Computed values

* Au4Ag5In(100) surface in C2/m, 14.5 Å thick film: SG4 (remark: doubtful: it includes the strain energy of another functional's geometry) γ_surf 1.19 J/m^2
* YPd2Au8(100) surface in C2/m, 7.2 Å thick film: hybrid DFT (HSE06) calculated band gap Eg 0.00 eV
* Ru3CoNi2(010) surface in Cm, 7.8 Å thick film: DFT (r2SCAN) (remark: doubtful: it includes the strain energy of another functional's geometry) γ_surf 2.59 J/m^2
* FePO4 in P-1, neutral interstitial hydrogen, 36 atoms per supercell: DFT (PBEsol) (remark: doubtful) net magnetic moment of the simulation cell (spin only) 0.009 μB, largest local spin magnetic moment μ_spin 3.755 μB
* Mo3Ir in Pm-3n, Ga substituting for Ir, 1 in 8: r2SCAN+SOC (remark: doubtful: it includes the strain energy of another functional's geometry) substitution energy E_sub -0.26 eV
* GaIn2N3 in Imm2: SOGGA11 (remark: doubtful: the gap is so narrow that the bands may be inverted) direction-averaged hole mass mh (harmonic mean) 0.122 m_e
* La2LuScO6 in P3m1, (11-20) surface, 3.7 Å film: sX-LDA calculated band gap Eg 3.78 eV
* NbNi4 in Imma, (001) surface, 6.1 Å film: MGGAC work function 4.83 eV
* RhNi7 in Fm-3m: DFT (r2SCAN) electronic density of states near the Fermi level (within about 0.4 eV) 1.158 states/eV per atom, spin polarization near the Fermi level -67.00 %, largest local spin magnetic moment μ_spin 0.886 μB
* bcc Fe, substitutional palladium, 1-in-32 replacement: DFT (r2SCAN) electronic density of states near the Fermi level (within about 0.4 eV) 0.693 states/eV per atom, spin polarization near the Fermi level -61.42 %, net magnetic moment of the simulation cell (spin only) 83.5 μB, largest local spin magnetic moment μ_spin 2.884 μB
* Ni3Ga7 in Im-3m, neutral Ni interstitial, 40-atom cell: r2SCAN+rVV10 electronic density of states near the Fermi level (within about 0.4 eV) 0.271 states/eV per atom
* TiPo(10-10) surface in P63/mmc, 9.7 Å thick film: hybrid DFT (HSE06) (remark: doubtful: it includes the strain energy of another functional's geometry) γ_surf 0.37 J/m^2
* Nb2Rh3Ni3 in Pmmm, neutral interstitial oxygen, 32 atoms per supercell: vdW-DF3-opt2 electronic density of states near the Fermi level (within about 0.4 eV) 0.653 states/eV per atom
* Ba4TiCoO8 in Cmmm: DFT (PBEsol) mass density 6.459 g/cm3, mean nearest-neighbour distance 2.153 angstrom, lattice constant a 5.543 angstrom, b lattice parameter 13.13 angstrom, c 5.538 angstrom, average nearest-neighbor distance around Ba (CN = 9) 2.744 angstrom
* Na2TiTeO6(11-20) surface in R-3, 10.8 Å thick film: N12 (remark: doubtful: it includes the strain energy of another functional's geometry) γ_surf 0.93 J/m^2
* MgSnSi2O6 in R3, free-standing 2D crystal, 1-layer: r2SCAN+rVV10 electron effective mass m* 1.02 m_e